Calculated properties

Formula; Space group; Case; Theory; Remark; E_bind (energy released on pairing) for Fermi energy at mid-gap [eV]; E_bind (energy released on pairing) for Fermi energy at the conduction band edge [eV]
HfZrO4; Pc; F on O's site next to a vacancy of Zr, an ordered alloy; HSE06; "F_O–v_Zr can rearrange into a lower defect; v_Zr can rearrange into a lower defect"; 1.58; 1.00